tetragonal CuZn₂AlSe₄ in I4̄2m, (101) surface plane by r2SCAN -> surface energy 0.5 J m-2